La<sub>2</sub>MgPd (P4/mmm) / r2SCAN / D(E<sub>F</sub>) 0.81 per eV per atom
Ag3Au6Zn (P21/m) / r2SCAN / D(E<sub>F</sub>) 0.28 per eV per atom